DFT results

PtAu₈(001) surface (space group I4/mmm, no. 139), 8.1 Å film / MACE-MPA-0 (machine-learned potential) / surface energy 0.98 J/m2
Zr₆SiSb₂ (space group P-62m, no. 189) / DFT-PBEsol (remark: without LO-TO splitting) / highest zone-center phonon 422 cm-1
Al₂PBi (space group I-42d, no. 122) / MS-PBEl / hole mass (harmonic mean over directions) 0.256 m_e
Au₆Zn₈Sn (space group R-3, no. 148), Ga_Zn defect (6-fold site), 1 in 16 / PET-OMat-S (machine-learned potential) / substitution energy 0.11 eV
ordered Al₀.₅In₀.₅N (space group P3m1, no. 156) / DFT-PBEsol (remark: doubtful) / mean electronic relative permittivity 6.485 / long-wavelength refractive index (mean over directions) 2.547
Ca₂ZnSn (space group P4/mmm, no. 123), neutral Sn_Zn defect, 32-atom cell, from the pure elements / DFT-r2SCAN / formation energy -0.48 eV
Y₃Ni₂AuIn₃(10-10) surface (space group P-62m, no. 189), 19.5 Å film / DFT-HSE06 / calculated band gap 0.00 eV
TaPd(110) surface (space group P4/mmm, no. 123), 5.9 Å film / DFT-PBEsol / work function 4.42 eV
TaW₃N₄ (space group P-6m2, no. 187) / PET-OMat-S (machine-learned potential) / bulk modulus 349 GPa
V₂CdCl₆ (space group C2/m, no. 12) / DFT-HSE06 (remark: not the ground state) / electron effective mass 0.54 m_e
Na2Ti3O7-type lithium trititanate, Nb_Ti defect (site 3 of 3), 1 in 12 / DFT-r2SCAN / substitution energy 2.07 eV
SrFe₂P₄ (space group I4/mmm, no. 139), Cu_Fe defect, 1 in 8 / DFT-r2SCAN (remark: doubtful: the average over energy may be far from the value at the Fermi level itself, and can even change the other way) / density of states within about 0.4 eV of the Fermi level 0.534 states/eV per atom